crystal & space group & system & functional & true axial stress σ$_{t}$ under 15% tensile strain [GPa] \\
\hline
NbAl3 & I4/mmm & D022 structure, under a constant hydrostatic tension of 2 GPa, in tension along [001], other stresses relaxed, stress and strain counted from the hydrostatic state & DFT (PBEsol) & 25.8 \\